Calculated properties

Within r2SCAN, monoclinic PbPoO3(010) (space group P2_1/c) is found to have a specific surface energy of 0.2 J/m².
Within r2SCAN, tetragonal Zr3Te(001) (space group I-4) is found to have a specific surface energy of 1.3 J/m².
Within r2SCAN, monoclinic CoGeSb(10-1) (space group P2_1/c) is found to have a specific surface energy of 1.0 J/m².
Within r2SCAN, orthorhombic Ca8Ga12O27(112) (space group Cmm2) (remark: perhaps lowered by a distortion) is found to have a specific surface energy of 1.2 J/m².
rhombohedral MoLi2Te2(11-26) (space group R-3c) was studied in r²SCAN+rVV10, where its specific surface energy equals 0.4 J/m².
Within r2SCAN, tetragonal Mn4Po3Se(111) (space group I-42m) (ISPIN = 1) (remark: may be polar) is found to have a specific surface energy of 0.4 J/m².
Within r2SCAN, rhombohedral Al7CoO12(0001) (space group R-3) (ISPIN = 1) is found to have a specific surface energy of 2.0 J/m².
The (10-14) surface of KInO2 (space group R-3m) was studied in r2SCAN, where its specific surface energy equals 0.6 J/m².
Within r2SCAN, the (103) surface of Cu2CdGe5S12 (space group I-4) (remark: may be polar) is found to have a specific surface energy of 0.5 J/m².
Within r2SCAN, CsCl-type InRh(110) is found to have a specific surface energy of 1.2 J/m².
Within r²SCAN+rVV10, cubic ordered Ga0.875Al0.125Sb(311) (space group F-43m) is found to have a specific surface energy of 0.8 J/m².
monoclinic VRuLa2O6(112) (space group P2_1/c) was studied in r2SCAN, where its specific surface energy equals 1.3 J/m².
The (10-14) surface of TaNbC2 (space group R-3m) was studied in r²SCAN+rVV10, where its specific surface energy equals 2.0 J/m².
tetragonal GaZnLiAs2(112) (space group P-4m2) was studied in r²SCAN+rVV10, where its specific surface energy equals 0.7 J/m².
Within r2SCAN, the (-311) surface of Tl3Sc5O12 (space group P1) is found to have a specific surface energy of 0.9 J/m².
Within r2SCAN, the (101) surface of CaGeN2 (space group I-42d) is found to have a specific surface energy of 1.6 J/m².